L12 Ni3Pt (space group Pm-3m), double counting: fixed, kelvin: 600 by r²SCAN+DMFT at 600 K with a fixed double counting, paramagnetic → paramagnet's gap by DMFT 0.0 eV
Mg$_4$RuBr$_4$Cl$_6$ (space group C2/m, No. 12) by the study of doping limits (r²SCAN+rVV10, against HSE06's band edges) → p-type doping limit above the valence-band top -0.96 eV, n-type doping limit below the conduction-band bottom 2.67 eV
AlB12C6N10 (space group Amm2) by r2SCAN → volume 10.0 Å³ per atom
FeCo$_3$Al$_2$ (space group P4/mmm, No. 123), (110) surface plane by r2SCAN → adsorption energy of COOH by r2SCAN -1.48 eV, adsorption energy of HCOO by r2SCAN -1.77 eV, adsorption energy of COOH less that of HCOO by r2SCAN 0.29 eV
Mn$_5$Fe$_2$Co$_{12}$ (space group R3, No. 146) by r2SCAN → density 8.25 g/cm³, cohesive energy 4.45 eV/atom, states at Fermi level 0.465 per eV per atom
FeReO$_5$ (space group P4/n, No. 85), (001) surface plane by r²SCAN+U+rVV10 → surface energy 0.34 J/m²
Mn$_5$O$_8$ (space group Pmn2$_1$, No. 31) by r²SCAN+U → bulk modulus 155 GPa
K$_2$PdAs$_2$ (space group Cmcm, No. 63) by the study of doping limits (r²SCAN+rVV10, against HSE06's band edges) → n-type doping limit below the conduction-band bottom -0.33 eV